Computed values

r²SCAN+D3(BJ) predicts that Ir substituting for Si (site 2 of 2) in SiSe2 [P21/c] (1 in 8) (remark: doubtful) has a cell spin magnetic moment of 1 μ_B.
DFT-PBEsol predicts that arsenic replacing zinc (As(Zn)) in zinc dioxide [Pa-3] (1 out of 16) has a cell spin magnetic moment of 1 μ_B and a maximum atom-resolved spin moment of 0.050 μ_B.
r²SCAN+D3(BJ)-ATM predicts that Pd substituting for Si in orthorhombic BeSiN2 [Pna21] (1 in 16) has a cell spin magnetic moment of 2 μ_B and a maximum atom-resolved spin moment of 0.645 μ_B.
DFT (r2SCAN) gives ruthenium replacing iron (Ru(Fe)) in Fe-Co compound FeCo5 [P-62m] (1 out of 6) (remark: doubtful) a cell spin magnetic moment of 66.4 μ_B.
r²SCAN+rVV10 predicts that N substituting for O (3-fold site) in V2O5 [C2/m] (1 in 20) has a cell spin magnetic moment of 1 μ_B and a maximum atom-resolved spin moment of 0.686 μ_B.
DFT (r2SCAN) gives tellurium replacing bromine (Te(Br)) (site 2 of 2) in CaHBr2 [P-1] (1 out of 16) a cell spin magnetic moment of 1 μ_B and a maximum atom-resolved spin moment of 0.640 μ_B.
AM05+U predicts that a neutral H interstitial in MnB2SnO6 [R-3] (40-atom cell) has a cell spin magnetic moment of 19 μ_B and a maximum atom-resolved spin moment of 4.675 μ_B.
r²SCAN+D3(BJ)-ATM gives a neutral vacancy on the phosphorus sublattice (V(P)) (site 4 of 4) in indium aluminum phosphide (InAl2P3) [R3] (48 atoms/cell) a cell spin magnetic moment of 1 μ_B and a maximum atom-resolved spin moment of 0.082 μ_B.
hybrid DFT (HSE06) gives a neutral vacancy on the gallium sublattice (V(Ga)) in Y-Fe-Ga compound Y3Fe4Ga4 [I-42m] (33 atoms/cell) (remark: doubtful: the cells may differ in a second way, such as a distortion that only some of them made, so their differences needn't come from the stated change) a cell spin magnetic moment of 32.75 μ_B and a maximum atom-resolved spin moment of 3.125 μ_B.
r²SCAN+rVV10 predicts that a neutral Se vacancy (site 2 of 4) in RbCrSnSe4 [Pm] (28-atom cell) (remark: doubtful: the moment doesn't fit the electron count, so bands are partly filled on this k-mesh) has a cell spin magnetic moment of 10.5 μ_B and a maximum atom-resolved spin moment of 3.079 μ_B.
r²SCAN+D3(BJ)-ATM gives silicon replacing nitrogen (Si(N)) in La4NS3Cl3 [P6_3mc] (1 out of 4) a cell spin magnetic moment of 1 μ_B and a maximum atom-resolved spin moment of 0.379 μ_B.
r²SCAN+rVV10 gives zinc replacing manganese (Zn(Mn)) in actinium manganese nickel oxide (Ac2MnNiO6) [C2/m] (1 out of 4) a cell spin magnetic moment of 15 μ_B and a maximum atom-resolved spin moment of 2.809 μ_B.
DFT-PBEsol predicts that a neutral vacancy on the tin sublattice (V(Sn)) in magnesium scandium tin nitride (MgSc2SnN4) [Pmm2] (32 atoms/cell) (remark: doubtful: the moment doesn't fit the electron count, so bands are partly filled on this k-mesh) has a cell spin magnetic moment of 3.457 μ_B and a maximum atom-resolved spin moment of 0.857 μ_B.
DFT (LDA) predicts that a neutral gallium-on-phosphorus antisite (Ga(P)) (next to 4 Ga) in indium gallium phosphide (InGa2P3) [Pmn2_1] (24 atoms/cell) (remark: doubtful: the moment doesn't fit the electron count, so bands are partly filled on this k-mesh) has a cell spin magnetic moment of 0.777 μ_B and a maximum atom-resolved spin moment of 0.210 μ_B.
MS1 gives a neutral vacancy on the indium sublattice (V(In)) (site 3 of 6) in In6N4PAs [P3m1] (36 atoms/cell) (remark: doubtful) a cell spin magnetic moment of 0.375 μ_B and a maximum atom-resolved spin moment of 0.064 μ_B.
TM gives a neutral vacancy on the mercury sublattice (V(Hg)) in sodium mercury selenide (Na2HgSe2) [I4/mmm] (25 atoms/cell) a cell spin magnetic moment of 2 μ_B and a maximum atom-resolved spin moment of 0.360 μ_B.
DFT (r2SCAN) predicts that antimony replacing tellurium (Sb(Te)) in ordered Mg0.25Cd0.75Te [P-43m] (1 out of 16) (remark: doubtful) has a cell spin magnetic moment of 1 μ_B and a maximum atom-resolved spin moment of 0.191 μ_B.
DFT-PBEsol predicts that P substituting for O in a sheet of HPbOI (16.7% P) (remark: doubtful) has a cell spin magnetic moment of 0.500 μ_B and a maximum atom-resolved spin moment of 0.063 μ_B.
r²SCAN+D3(BJ)-ATM predicts that antimony replacing silicon (Sb(Si)) in calcium silicon nitride [I-42d] (1 out of 16) has a cell spin magnetic moment of 1 μ_B and a maximum atom-resolved spin moment of 0.114 μ_B.
DFT-PBEsol gives a neutral vacancy on the oxygen sublattice (V(O)) in cesium rubidium iridium oxide (CsRb2IrO4) [I-4m2] (32 atoms/cell) (remark: doubtful: the moment doesn't fit the electron count, so bands are partly filled on this k-mesh) a cell spin magnetic moment of 7.711 μ_B and a maximum atom-resolved spin moment of 0.931 μ_B.
DFT-PBEsol predicts that a neutral vacancy on the nitrogen sublattice (V(N)) in SrCaNI [P6_3mc] (32 atoms/cell) (remark: doubtful) has a cell spin magnetic moment of 0.333 μ_B and a maximum atom-resolved spin moment of 0.017 μ_B.
r²SCAN+D3(BJ)-ATM predicts that sulfur replacing oxygen (S(O)) in cesium ruthenium oxide (Cs4RuO4) [I4/m] (1 out of 16) (remark: not the ground state) has a cell spin magnetic moment of 8 μ_B and a maximum atom-resolved spin moment of 1.159 μ_B.
hybrid DFT (HSE06) gives V substituting for Fe (site 1 of 2) in Fe3O4 [Cmcm] (1 in 18) (remark: not the ground state) a cell spin magnetic moment of 81 μ_B and a maximum atom-resolved spin moment of 4.128 μ_B.
HSE12s predicts that tin replacing phosphorus (Sn(P)) (site 2 of 2) in In3PSb2 [P3m1] (1 out of 6) (remark: doubtful: a missing or small moment may come from starting with too little spin, or none) has a cell spin magnetic moment of 0.000 μ_B and a maximum atom-resolved spin moment of 0.000 μ_B.
DFT (r2SCAN) gives a neutral copper-on-selenium antisite (Cu(Se)) (site 2 of 2) in YScCu2O2Se2 [P4mm] (32 atoms/cell) a cell spin magnetic moment of 1 μ_B and a maximum atom-resolved spin moment of 0.081 μ_B.
DFT (r2SCAN) predicts that a neutral vacancy on the cadmium sublattice (V(Cd)) in a sheet of cadmium diiodide (36 atoms/cell) has a cell spin magnetic moment of 2 μ_B and a maximum atom-resolved spin moment of 0.174 μ_B.
r²SCAN+rVV10 predicts that zinc replacing aluminum (Zn(Al)) in a sheet of aluminum trichloride (1 out of 8) has a cell spin magnetic moment of 1 μ_B and a maximum atom-resolved spin moment of 0.092 μ_B.
DFT (r2SCAN) predicts that a neutral vacancy on the bismuth sublattice (V(Bi)) (4-fold site) in K-Mg-Bi compound KMg4Bi3 [P4/mmm] (32 atoms/cell) has a cell spin magnetic moment of 1 μ_B and a maximum atom-resolved spin moment of 0.086 μ_B.
DFT-PBEsol gives a neutral magnesium-on-germanium antisite (Mg(Ge)) in MgAg2GeTe4 [I-42m] (32 atoms/cell) (remark: doubtful) a cell spin magnetic moment of 0.154 μ_B and a maximum atom-resolved spin moment of 0.009 μ_B.
DFT (r2SCAN) gives tellurium replacing iodine (Te(I)) (site 1 of 4) in thallium aluminum iodide (TlAlI4) [P2_1/c] (1 out of 16) a cell spin magnetic moment of 1 μ_B and a maximum atom-resolved spin moment of 0.416 μ_B.
DFT-PBEsol gives nitrogen replacing oxygen (N(O)) (site 3 of 5) in α-nickel(II) molybdate (3.12% N doping) a cell spin magnetic moment of 15 μ_B and a maximum atom-resolved spin moment of 1.514 μ_B.
DFT-PBEsol gives a neutral scandium-on-bromine antisite (Sc(Br)) in francium scandium thallium bromide (Fr2ScTlBr6) [Fm-3m] (30 atoms/cell) a cell spin magnetic moment of 4 μ_B and a maximum atom-resolved spin moment of 1.020 μ_B.